Calculated properties

## FePd8 (space group I4/mmm)
HSE results
net magnetic moment μ: 0.73 μ_B/atom

## Ca2CoNiO2 (space group I-42m)
optB88-vdW results
net magnetic moment μ: 0.17 μ_B/atom

## (11-20)-oriented Cr2GaN surface (space group R3m), 4.2 Å film
GAM results
remark: doubtful: the cells may be in different spin or electronic states, so their differences needn't come from the stated change
net magnetic moment μ: 0.86 μ_B/atom

## (10-11)-oriented Cr2Pd2C surface (space group R-3m), 4.8 Å film
HSEsol results
net magnetic moment μ: 1.32 μ_B/atom

## Sc3Hf3MnTe2 (space group P-62m)
SCAN+rVV10 results
net magnetic moment μ: 0.25 μ_B/atom

## (100)-oriented MnRu3 surface (space group Pmmn), 8.3 Å film
r²SCAN results
remark: doubtful
net magnetic moment μ: 0.44 μ_B/atom

## Fe5Si (space group P2/m)
r²SCAN results
net magnetic moment μ: 1.93 μ_B/atom

## YCo2P2 (space group P4/nmm)
PBEsol+SOC results
net magnetic moment μ: 0.11 μ_B/atom

## Mn2Ga (space group Fmmm)
GGA-PBEsol results
net magnetic moment μ: 1.12 μ_B/atom
observed: Mn2Ga (D022, I4/mmm): saturation moment per atom = 0.47 μB

## (001)-oriented GdRu2B2 surface (space group Fddd), 4.9 Å film
r²SCAN results
net magnetic moment μ: 1.42 μ_B/atom

## (110)-oriented Ti2CrCo surface (space group Fm-3m), 6.3 Å film
vdW-DF-C09 results
net magnetic moment μ: 0.44 μ_B/atom

## Ba3FeTa2O9 (space group P-3m1)
AM05 results
net magnetic moment μ: 0.27 μ_B/atom

## Na2Li3RuO4 (space group C2)
HSE results
net magnetic moment μ: 0.30 μ_B/atom

## La2AlSi, (110) thin film, about 10 Å thick (on the ordered crystal's own axes), with Ce for the outermost La
GGA-PBEsol results
net magnetic moment μ: 0.08 μ_B/atom

## (100)-oriented LaRuFeSi2 surface (space group I-4m2), 8.2 Å film
vdW-DF-cx results
net magnetic moment μ: 0.24 μ_B/atom

## Co5PtAl2 (space group Amm2)
N12 results
net magnetic moment μ: 0.76 μ_B/atom

## (101)-oriented BaFe2Si2 surface (space group I4/mmm), 3.8 Å film
HSE results
net magnetic moment μ: 0.85 μ_B/atom

## (0001)-oriented Fe6Co surface (space group R-3m), 17.0 Å film
HSE results
net magnetic moment μ: 2.68 μ_B/atom

## (001)-oriented WCo8 surface (space group I4/mmm), 5.2 Å film
HSE results
net magnetic moment μ: 1.36 μ_B/atom

## (101)-oriented Ti4Co5Ag surface (space group P4/mmm), 11.7 Å film
r²SCAN results
remark: doubtful
net magnetic moment μ: 0.37 μ_B/atom

## (111)-oriented L12 VPd3 surface, 8.9 Å film
HSE results
net magnetic moment μ: 0.57 μ_B/atom

## (110)-oriented Mn5ZnGa4 surface (space group P4/mmm), 7.6 Å film
r²SCAN results
net magnetic moment μ: 1.81 μ_B/atom

## FePd2Zn, (110) film, about 8 Å thick
GGA-PBEsol results
net magnetic moment μ: 0.85 μ_B/atom

## Ir5Co (space group P-62m), (10-10) surface, 8.1 Å film
GGA-PBEsol results
remark: not the ground state
net magnetic moment μ: 0.27 μ_B/atom